With r2SCAN+rVV10, we obtain for the (310) surface plane of phosphorus (space group No. 12) a surface energy σ of 0.14 J/m².
Calculations on intermetallic Au2RhIn (space group No. 123) with r2SCAN meta-GGA yield a shear modulus of 54 GPa and a tensile modulus of 144.7 GPa.
With r2SCAN meta-GGA, we obtain for Ti4MoCo (space group Amm2) (remark: the magnetic order is undecided) a largest atom-resolved magnetic moment of 1.17 μB, a μ_0M_s of 0.00 T, an abs((N_↑ − N_↓)/(N_↑ + N_↓)) at EF of 0.00 % and an E(lowest non-FM order) − E(FM) of -4 meV per magnetic atom.
Calculations on the (221) surface plane of B2 strontium oxide with r2SCAN meta-GGA (remark: perhaps lowered by a distortion) yield a surface energy σ of 0.81 J/m².